Simulation summary

hexagonal HfTa₃C₂ (P6₃/mmc, hexagonal)
functional: r²SCAN
N(E) within ~0.4 eV of E_F: 0.552 states/eV per atom

Nb4ZnAlC2 (P-6m2), P substituting for C, 1 in 8
functional: OFR2
N(E) within ~0.4 eV of E_F: 0.488 states/eV per atom

tetragonal Hf₄FeP (P4/mcc, tetragonal), point defect As_P, 1/4 substitution
functional: PBEsol
N(E) within ~0.4 eV of E_F: 0.952 states/eV per atom

cubic FeNiRh₄S₈ (F4̄3m, cubic)
functional: OFR2
N(E) within ~0.4 eV of E_F: 0.576 states/eV per atom

hexagonal HfRh₆Ge₃P (P6̄m2, hexagonal), point defect As_Ge, 1/9 substitution
functional: PBEsol
N(E) within ~0.4 eV of E_F: 0.474 states/eV per atom

orthorhombic TiTa₄NbC₆ (Pmm2, orthorhombic), point defect Hf_Ti, 1/4 substitution
functional: HSE06
N(E) within ~0.4 eV of E_F: 0.259 states/eV per atom

orthorhombic NbW₃ (Immm, orthorhombic)
functional: PBEsol
N(E) within ~0.4 eV of E_F: 0.415 states/eV per atom
isotropic shear modulus μ (Hill approximation): 130.2 GPa
isotropic Young's modulus in the Voigt–Reuss–Hill (VRH) scheme: 339.4 GPa
maximum zone-centre phonon frequency ω_max of the modelled cell: 262.3 cm^-1
Poisson's ratio ν_H in the Hill approximation: 0.303
speed of sound (longitudinal, polycrystalline): 5.257 km s⁻¹

Hf4CuZn (P4/mmm), Ni substituting for Cu, 1 in 4
functional: r²SCAN
N(E) within ~0.4 eV of E_F: 0.596 states/eV per atom

trigonal HfTaNb (P3m1, trigonal), point defect Zr_Nb, 1/9 substitution
functional: AM05
N(E) within ~0.4 eV of E_F: 1.260 states/eV per atom

rhombohedral CaYSe₂ (R3̄m, rhombohedral), point defect Cl_Se, 1/14 substitution
functional: HSE06
N(E) within ~0.4 eV of E_F: 0.314 states/eV per atom

hexagonal Nb₂GaN (P6₃/mmc, hexagonal), point defect Arᵢ×, 32-atom simulation cell
functional: vdW-DF3-opt1
N(E) within ~0.4 eV of E_F: 0.483 states/eV per atom

hexagonal Ti₃Rh₂In₃ (P6̄2m, hexagonal), point defect Hf_Ti, 1/9 substitution
functional: vdW-DF-cx
N(E) within ~0.4 eV of E_F: 0.656 states/eV per atom

Cd4PdPtCu6 (R-3m)
functional: vdW-DF2
N(E) within ~0.4 eV of E_F: 0.282 states/eV per atom

tetragonal Ti₂Pd₂Au₂InAl (P4̄m2, tetragonal)
functional: HSE06
N(E) within ~0.4 eV of E_F: 0.425 states/eV per atom

Pd6CuZn2 (Fmmm)
functional: PBEsol
N(E) within ~0.4 eV of E_F: 0.645 states/eV per atom

cubic Cs₂NaTiF₆ (Fm3̄m, cubic), point defect Tiᵢ×, 30-atom simulation cell
functional: PBEsol
remark: doubtful
N(E) within ~0.4 eV of E_F: 0.340 states/eV per atom
net spin magnetisation per cell: 3.284 μB